{"formula": "LiNaS", "sg": "P4/nmm", "case": "temperature: 300, carriers: holes, doping: 19", "xc": "AMSET in r2SCAN with spin-orbit coupling", "hole mobility at room temperature (AMSET) [cm²/(V s)]": 5, "AMSET-predicted Seebeck coefficient α at nh = 10¹⁹ cm⁻³ and T = 300 K [uV/K]": 438, "maximum p-type power factor at room temperature from AMSET [μW/(cm K²)]": 25.9}
{"formula": "SiBrCl", "sg": "P21/m", "case": "temperature: 300, carriers: holes, doping: 19", "xc": "AMSET in r2SCAN with spin-orbit coupling", "hole mobility at room temperature (AMSET) [cm²/(V s)]": 20, "AMSET-predicted Seebeck coefficient α at nh = 10¹⁹ cm⁻³ and T = 300 K [uV/K]": 392, "maximum p-type power factor at room temperature from AMSET [μW/(cm K²)]": 10.6}